Compound & Space group & Theory & Energy of mixing from Ru and Ir in the P63/mmc structure [meV/atom] \\
\hline
IrRu & C2/m, monoclinic & PET-OMAD-S (machine-learned potential) & -61.09 \\